Simulation summary

* PdNiSi2 (Pmn21), (010) surface, 10.9 Å film: PBE calculated bandgap 0.00 eV
* trigonal InAl2N3 (P3m1, no. 156), Hg replacing In (Hg_In) (site 1 of 2), 1 in 8: r2SCAN cell parameter a 3.227 Å, length of lattice vector c 16.06 Å, mean distance between the dopant and its 4 nearest neighbours 2.216 Å, relative change in mean atomic volume 0.108 %